## Σ41 (540)[001] symmetric tilt grain boundary in fcc Cu
DFT (r2SCAN) results
remark: not checked against measurements; a lower structure may exist; may depend on the cell's size
work of separation: 3.23 J m-2

## Σ37 (610)[001] symmetric tilt grain boundary in CsCl-type RhAl
DFT (PBEsol) results
remark: not checked against measurements
work of separation: 4.10 J m-2